Computed values

Formula  Symmetry  Theory  Theoretical band gap [eV]
KNa2ScBr6  R3  HSE06  4.82
Sc2Pt2In3Ga  Cm  r2SCAN  0.00
TaRu2Au  P4/mmm  HSE06  0.00
TiMnFeGa  F-43m  HSE06  0.00
Fe3SnV2(PO4)6  P1  HSE06  0.51
SrP  P-62m  r2SCAN+rVV10  0.73
K3AlS3  C2/m  HSE06  4.03
Rb6ZrF12  R-3  r2SCAN  0.00